First-principles data

PBEsol gives the In$_2$Ga$_2$AlSb$_5$ (100) surface (I$\bar{4}$m2) (8.9 Å slab) an electron affinity of 4.01 eV. PBEsol gives the Sc$_4$GeO$_8$ (110) surface (C2/m) (8.9 Å slab) an electron affinity of 1.87 eV. rVV10 gives a two-dimensional crystal of LaFAt$_2$ (R3m) (4-layer slab) (remark: doubtful: the result may have an error that comes from the set-up or the analysis) an electron affinity of 3.82 eV. r2SCAN+SOC predicts that the YInSe$_2$ (11$\bar{2}$0) surface (R3m) (6.1 Å slab) has an electron affinity of 2.88 eV.